Simulation summary

Q: What does HSE06 on r²SCAN geometries give for an O atom (bonded to 3 Ga; 3.96 Å from the defect) at interstitial H (charge -1; as a hydroxyl; nearest metals Ga at 2.3 Å, In at 2.5 Å, In at 2.7 Å, In at 2.9 Å and Zn at 3.2 Å) in amorphous indium gallium zinc oxide with an atomic ratio of In:Ga:Zn = 2:2:1 (remark: such values missed their lab check; a learned potential made the glass; metals trap two of the electrons, and in HSE06 such forms are almost never as stable as charge +1)?
A: The C_Q(¹⁷O) is 5.32 MHz.

Task: estimate the r²SCAN with semicore states result for an O atom (bonded to 2 In and 2 Ga at 1.86 to 2.44 Å) in amorphous In-Ga oxide (In:Ga = 2:1) (defect-free, quenched sample 2) (remark: such values missed their lab check; a learned potential made the glass).
Answer: C_Q(¹⁷O) 2.57 MHz

Q: What does rev-vdW-DF2//r²SCAN+rVV10 give for the reaction Ru(EtCp)2 → C14H17Ru* + H* (by C-H scission, on the surface's metal atoms; Ru(EtCp)2 = bis(ethylcyclopentadienyl)ruthenium) at a full inhibitor layer of 1,3-dimethylimidazol-2-ylidene (bound by IMe → C5H7N2* + ½ H2; 3.4 per nm²) on bare TiN(100) (1.78 nm² cell) (remark: not checked against measurements; its electronic state is in doubt)?
A: The ΔE‡ (from the adsorbed state) is 2.07 eV.

Q: What does r²SCAN-D4//PBE0-D3(BJ) give for the gas-phase reaction GeH2Et2 → GeHEt2 + H?
A: The bond dissociation enthalpy (BDE) at 298 K is 344.0 kJ mol⁻¹.

Q: What does rev-vdW-DF2 give for SiMe2(NMe2)2 adsorbed on Ru(0001), with a full layer of H in fcc hollows (intact molecule, surface coverage 0.99 nm^-2) (remark: not checked against measurements; at best metastable, as a reacted form is lower in r2SCAN+rVV10)?
A: The adsorption energy, negative when adsorption is favourable is -0.60 eV.

Task: estimate the ωB97M-V//ωB97X-D3(BJ) result for InH2(C2H4)⁻ formation by gas-phase elimination of atomic H from InH3(C2H4)⁻ (remark: not checked against measurements).
Answer: dissociation energy at 0 K 2.42 eV

Q: What does RPBE on r²SCAN+rVV10 geometries give for a SrRuO3/t-BaTiO3 (P4mm)/SrRuO3 (001) junction with SrO-terminated electrodes at zero bias (short circuit) (ferroelectric thickness 17 cation layers, TiO2 terminal planes, -2% strain along both in-plane axes, cubic perovskite SrRuO3 contacts strained to match the film, ideally abrupt interfaces, one domain) (remark: the same calculation in r2SCAN+rVV10 missed its lab check; sensitive to spin; a band edge is near the Fermi level in r2SCAN+rVV10, so carriers may spill into the film; includes any change in the interface's bonding)?
A: The electron barrier change ΔΦn upon polarization switching (away from the electrode minus toward it) is 1.13 eV.

Q: What does r²SCAN+rVV10 give for the band of the antisymmetric C-H stretch of CH3 bonded to Si (2 modes per cell) at the reacting site after the step SiH3CH3(g) → SiH2CH3* + H* (at the two atoms of one dimer (bare Si and bare Si)) on adsorbate-free Si(001)-(2x1) (simulation cell of 2.4 nm²) (remark: the product may have lower forms)?
A: The harmonic band position averaged over modes with intensities as weights is 3103 1/cm, the fundamental frequency in the Morse oscillator model is 2977 1/cm and the ω_harm (D in place of H) is 2296 1/cm.

Task: estimate the HSE06 (partly with r²SCAN force constants) + T-matrix and Boltzmann transport result for F_i in c-BAs (BTE-RTA, T = 300 K, q = -1, n_def = 1e20 cm⁻³, carrier-phonon scattering not included) (remark: the same calculation in r2SCAN missed its lab check on dopants that give free carriers).
Answer: frequency at which the cumulative κL reaches 50% of its total 4.7 THz and phonon mean free path at 50% cumulative thermal conductivity 280 nm

Task: estimate the RPBE//rev-vdW-DF2 result for HI adsorbed on the NiSi (010) facet terminated by nickel and silicon (b axis shortest, c axis longest) (remark: the same calculation in rev-vdW-DF2 missed its lab check).
Answer: surface binding energy of the adsorbate, Eb (negative if bound) 0.09 eV

Task: estimate the scalar-relativistic r²SCAN result for the Mg + S system (two neutral atoms in free space) (lowest-energy state found, classical scattering from the repulsive branch, as a function of c.m. collision energy) (remark: not checked against measurements).
Answer: momentum-transfer cross section at 100 eV 2.67 Å², momentum-transfer cross section at 300 eV 1.43 Å², momentum-transfer cross section at 1000 eV 0.663 Å² and momentum-transfer cross section at 3000 eV 0.263 Å²

Task: estimate the RPBE//rev-vdW-DF2 result for H loss from cyclic C(CH2CH3)CH2CH2CH2CH* to cyclic C(CH2CH3)CH2CH2CHCH* and adsorbed H on Al-terminated RuAl(100) (remark: the reactant is unbound in this method, so this means little).
Answer: intrinsic activation energy of the surface step, from the adsorbed reactant 0.94 eV

Q: What does scalar-relativistic r²SCAN give for the Br + I system (two neutral atoms in free space) (spin-polarized (unrestricted), lowest state found)?
A: The expectation value of S² at a separation of 0.7 Å is 0.00, the expectation value of S² at a separation of 0.8 Å is 0.00, the expectation value of S² at a separation of 0.9 Å is 0.00, the expectation value of S² at a separation of 1 Å is 0.00, the expectation value of S² at a separation of 1.1 Å is 0.00 and the expectation value of S² at a separation of 1.2 Å is 0.00.

Q: What does r2SCAN give for V_O filled by one H in low-density amorphous InGaZnO4 (mass density 5.24 g/cm³) (mean over sites, EF = E_CBM, vs. ½O2 and ½H2) (remark: a learned potential made the glass; not checked against measurements)?
A: The ΔEf (charge +1) is 3.18 eV.

Task: estimate the r2SCAN result for an extra W atom in amorphous MoN (relaxed from the largest voids, mean over sites) (remark: a learned potential made the glass).
Answer: net Bader charge on W at the saddle point of the lowest-barrier jump 1.59 e, Bader volume of W at the saddle point of the lowest-barrier hop 13.3 Å3, on-site magnetic moment of tungsten at the saddle point of the lowest-activation-energy hop 0.0 Bohr magnetons and nearest-neighbour distance of W at the saddle point of the lowest-barrier hop 1.93 Å

Task: estimate the r²SCAN+rVV10 on rev-vdW-DF2 geometries result for an ordered monolayer of the alkene C10H20 (Ge-H* + R-CH=CH2 → Ge-CH2CH2R*, R = octyl) on Ge(100)-(2×1), with one H on each dimer atom (3.13 molecules per nm², 1 per cell) (remark: not checked against measurements).
Answer: reaction energy per molecule relative to the uncoated surface and gas-phase molecules (negative = favorable) -2.09 eV